According to r²SCAN+rVV10 with HSE06 band edges, the Au (001)–MgTiO₃ (101̄4) interface has an electron barrier of 1.70 eV.